HSE predicts that Ca2Ge3O8 [C2/m] (temperature: 300) has a c-axis κ_l at T = 300 K obtained by solving the BTE at the HSE06 level of 9.78 W/m-K.
HSE predicts that digold trioxide [Fdd2] (temperature: 300) has a c-axis κ_l at T = 300 K obtained by solving the BTE at the HSE06 level of 23.24 W/m-K.
HSE predicts that CaAu2O4 [I41/a] (temperature: 300) has a c-axis κ_l at T = 300 K obtained by solving the BTE at the HSE06 level of 10.10 W/m-K.
HSE gives magnesium hafnate [R-3] (temperature: 300) a c-axis κ_l at T = 300 K obtained by solving the BTE at the HSE06 level of 8.34 W/m-K.
HSE predicts that CsYCdSe3 [Cmcm] (temperature: 300) has a c-axis κ_l at T = 300 K obtained by solving the BTE at the HSE06 level of 0.89 W/m-K.
HSE predicts that YGa3N4 [Cm] (temperature: 300) has a c-axis κ_l at T = 300 K obtained by solving the BTE at the HSE06 level of 19.48 W/m-K.
In the lab, Ga2Te3 (defect zinc-blende, F-43m) shows a thermal conductivity of 0.5 W/(m K) (polycrystal, approximate, sintered pellet with in-plane vacancies, nearly temperature independent). HSE predicts that digallium tritelluride [Cc] (temperature: 300) has a c-axis κ_l at T = 300 K obtained by solving the BTE at the HSE06 level of 3.47 W/m-K.
HSE gives PtSnO4 [Cmmm] (temperature: 300) a c-axis κ_l at T = 300 K obtained by solving the BTE at the HSE06 level of 91.27 W/m-K.
HSE predicts that SrMg5Sb4 [P-3m1] (temperature: 300) has a c-axis κ_l at T = 300 K obtained by solving the BTE at the HSE06 level of 1.30 W/m-K.
HSE predicts that Zn2Al2O5 [R3m] (temperature: 300) has a c-axis κ_l at T = 300 K obtained by solving the BTE at the HSE06 level of 11.19 W/m-K.
HSE gives Ba2La2MgTi3O12 [P1] (temperature: 300) a c-axis κ_l at T = 300 K obtained by solving the BTE at the HSE06 level of 1.85 W/m-K.
HSE gives CuCdAlTe3 [C2221] (temperature: 300) a c-axis κ_l at T = 300 K obtained by solving the BTE at the HSE06 level of 4.66 W/m-K.
HSE gives Ge(TeO3)2 [P21/c] (temperature: 300) a c-axis κ_l at T = 300 K obtained by solving the BTE at the HSE06 level of 7.05 W/m-K.
HSE predicts that YAlSe3 [Pm] (temperature: 300) has a c-axis κ_l at T = 300 K obtained by solving the BTE at the HSE06 level of 1.01 W/m-K.
HSE predicts that Cd3BeS4 [Pmn21] (temperature: 300) has a c-axis κ_l at T = 300 K obtained by solving the BTE at the HSE06 level of 6.77 W/m-K.
HSE06+D3 gives Ca2CdAs2 [Cmc21] (temperature: 300) a c-axis κ_l at T = 300 K obtained by solving the BTE at the HSE06 level of 1.35 W/m-K.